{"compound": "Co3Fe5B8", "space_group": "Pm", "method": "r2SCAN", "density of states N(E) averaged over approximately EF ± 0.4 eV [states/eV per atom]": 0.535, "spin polarisation of the electronic states near the Fermi level [%]": -26.31, "largest atomic spin magnetic moment [Bohr magnetons]": 2.094}
{"compound": "In3Ga3Se8", "space_group": "R-3m", "system": "neutral Ga-on-Se antisite (next to 1 Ga and 3 In), 28-atom cell", "method": "optB88-vdW", "density of states N(E) averaged over approximately EF ± 0.4 eV [states/eV per atom]": 0.241}
{"compound": "WTi3Ge4Si4", "space_group": "P2", "system": "Ta replacing Ti (Ta_{Ti}) (next to 6 Ge, 4 Si, 2 Ti and 2 W), 1/6 substitution", "method": "r2SCAN", "density of states N(E) averaged over approximately EF ± 0.4 eV [states/eV per atom]": 0.374}
{"compound": "Ti5Ru6Al", "space_group": "Immm", "system": "neutral Ti-on-Ru antisite (next to 2 Al and 6 Ti), 24-atom cell", "method": "HSE06", "remark": "doubtful: the average over energy may be far from the value at the Fermi level itself, and can even change the other way", "density of states N(E) averaged over approximately EF ± 0.4 eV [states/eV per atom]": 0.298}
{"compound": "W3TaS5Se3", "space_group": "Pm", "system": "Mo replacing W (Mo_{W}) (next to 2 S and 4 Se), 1/6 substitution", "method": "v2-sregTM", "density of states N(E) averaged over approximately EF ± 0.4 eV [states/eV per atom]": 0.233}
{"compound": "L12 TiIr3", "space_group": "Pm-3m", "system": "La substituting for Ti, 1 in 8", "method": "TPSS", "density of states N(E) averaged over approximately EF ± 0.4 eV [states/eV per atom]": 0.770}
{"compound": "Cu2Ag", "space_group": "P-3m1", "system": "Cd replacing Ag (Cd_{Ag}), 1/9 substitution", "method": "r2SCAN", "density of states N(E) averaged over approximately EF ± 0.4 eV [states/eV per atom]": 0.296}
{"compound": "Al4RhRu3", "space_group": "P4/mmm", "system": "Sn replacing Al (Sn_{Al}) (next to 4 Rh and 4 Ru), 1/16 substitution", "method": "HSE06", "remark": "doubtful", "density of states N(E) averaged over approximately EF ± 0.4 eV [states/eV per atom]": 0.405}
{"compound": "WUB4", "space_group": "Cmmm", "method": "r2SCAN", "density of states N(E) averaged over approximately EF ± 0.4 eV [states/eV per atom]": 0.483, "spin polarisation of the electronic states near the Fermi level [%]": 25.73, "largest atomic spin magnetic moment [Bohr magnetons]": 1.566}
{"compound": "Sc3Te", "space_group": "Cmcm", "method": "r2SCAN", "density of states N(E) averaged over approximately EF ± 0.4 eV [states/eV per atom]": 1.035, "VRH shear modulus G [GPa]": 38.29, "Hill Young's modulus EH [GPa]": 96.94, "ν (Hill average)": 0.266, "polycrystalline longitudinal sound velocity [km s⁻¹]": 5.112, "shear sound speed (polycrystalline) [km s⁻¹]": 2.886}
{"compound": "Nb4Ta2As3P3", "space_group": "Cm", "method": "r2SCAN", "density of states N(E) averaged over approximately EF ± 0.4 eV [states/eV per atom]": 0.227}
{"compound": "Al2CuPt2CrTi2", "space_group": "P-4m2", "method": "r2SCAN", "density of states N(E) averaged over approximately EF ± 0.4 eV [states/eV per atom]": 0.439}
{"compound": "AuAg2", "space_group": "I4/mmm", "method": "AM05", "density of states N(E) averaged over approximately EF ± 0.4 eV [states/eV per atom]": 0.276}
{"compound": "Cu7Au5", "space_group": "C2/m", "method": "r²SCAN+D3(BJ)-ATM+SOC", "density of states N(E) averaged over approximately EF ± 0.4 eV [states/eV per atom]": 0.281}
{"compound": "Cu3Au-type Ni3Mn", "system": "Ga replacing Ni (Ga_{Ni}), 1/24 substitution", "method": "r2SCAN", "density of states N(E) averaged over approximately EF ± 0.4 eV [states/eV per atom]": 0.618, "spin polarisation of the electronic states near the Fermi level [%]": -29.25, "largest atomic spin magnetic moment [Bohr magnetons]": 3.639}
{"compound": "MgRh4Ge6", "space_group": "I-42m", "method": "rVV10", "density of states N(E) averaged over approximately EF ± 0.4 eV [states/eV per atom]": 0.243}
{"compound": "PtFeHf4", "space_group": "P4/mcc", "method": "PBEsol", "density of states N(E) averaged over approximately EF ± 0.4 eV [states/eV per atom]": 1.076}
{"compound": "MoRh2O6", "space_group": "P4_2/mnm", "method": "r2SCAN", "density of states N(E) averaged over approximately EF ± 0.4 eV [states/eV per atom]": 0.333}
{"compound": "ordered Hg0.6Mg0.4S0.8Se0.2", "space_group": "Imm2", "method": "LDA", "density of states N(E) averaged over approximately EF ± 0.4 eV [states/eV per atom]": 0.260}
{"compound": "Ga6Pt4La", "space_group": "P-6m2", "method": "PBEsol", "density of states N(E) averaged over approximately EF ± 0.4 eV [states/eV per atom]": 0.383}
{"compound": "LaMg2Si2", "space_group": "I4/mmm", "system": "As replacing Si (As_{Si}), 6.25% As-doped", "method": "SG4", "density of states N(E) averaged over approximately EF ± 0.4 eV [states/eV per atom]": 0.419}
{"compound": "Ag2Pd3S", "space_group": "P4_132", "system": "neutral Pd-on-S antisite (Pd_{S}), 24-atom host supercell", "method": "BLYP", "density of states N(E) averaged over approximately EF ± 0.4 eV [states/eV per atom]": 0.430}
{"compound": "Ni2Pd2PtFe5", "space_group": "P4mm", "system": "Co replacing Fe (Co_{Fe}) (next to 4 Fe, 4 Ni and 4 Pd), 20% Co-doped", "method": "AM05", "density of states N(E) averaged over approximately EF ± 0.4 eV [states/eV per atom]": 0.948, "spin polarisation of the electronic states near the Fermi level [%]": -58.50, "M_tot per cell [Bohr magnetons]": 15.33, "largest atomic spin magnetic moment [Bohr magnetons]": 2.856}
{"compound": "Rh3La2Ge", "space_group": "R-3m", "system": "neutral La-site vacancy (V_{La}), 24-atom host supercell", "method": "HSE12", "density of states N(E) averaged over approximately EF ± 0.4 eV [states/eV per atom]": 0.382}
{"compound": "Rh3MgB", "space_group": "Amm2", "system": "neutral Mg-site vacancy (V_{Mg}), 30-atom host supercell", "method": "MS-PBEl", "density of states N(E) averaged over approximately EF ± 0.4 eV [states/eV per atom]": 0.669}
{"compound": "AuPdO2", "space_group": "P6_3/mmc", "system": "neutral Pd-site vacancy (V_{Pd}), 32-atom host supercell", "method": "v2-sregTM", "density of states N(E) averaged over approximately EF ± 0.4 eV [states/eV per atom]": 0.460}
{"compound": "Pt12CrV3", "space_group": "Im-3m", "method": "LDA", "density of states N(E) averaged over approximately EF ± 0.4 eV [states/eV per atom]": 0.981, "spin polarisation of the electronic states near the Fermi level [%]": 55.55, "VRH shear modulus G [GPa]": 131.6, "Hill Young's modulus EH [GPa]": 343.2, "maximum zone-centre vibrational frequency of the computational cell [cm⁻¹]": 222.8, "largest atomic spin magnetic moment [Bohr magnetons]": 3.003}
{"compound": "ordered Hf0.5Zr0.5As0.5P0.5", "space_group": "P6_3mc", "system": "Nb replacing Zr (Nb_{Zr}), 1/8 substitution", "method": "HSE06", "density of states N(E) averaged over approximately EF ± 0.4 eV [states/eV per atom]": 0.220}
{"compound": "Zr3AlC2 MAX phase", "space_group": "P63/mmc", "method": "HSE12s", "density of states N(E) averaged over approximately EF ± 0.4 eV [states/eV per atom]": 0.230}
{"compound": "CuAu7Ag2", "space_group": "Pm", "method": "HSE06", "density of states N(E) averaged over approximately EF ± 0.4 eV [states/eV per atom]": 0.213}
{"compound": "ordered Mg0.5Zn0.5F", "space_group": "R-3m", "method": "PBEsol", "density of states N(E) averaged over approximately EF ± 0.4 eV [states/eV per atom]": 0.131}
{"compound": "GaNi5Ir2", "space_group": "Fmmm", "system": "Zn replacing Ga (Zn_{Ga}), 1/4 substitution", "method": "r2SCAN", "density of states N(E) averaged over approximately EF ± 0.4 eV [states/eV per atom]": 1.280}